Calculated properties

Q: What does r²SCAN+DMFT on the frontier bands at 600 K give for Ba3Bi2RuO9 (space group P-1) (bands: r2scan, kelvin: 600)?
A: The instantaneous local moment √⟨m_z²⟩ from DMFT for the frontier bands is 2.99 Bohr magnetons.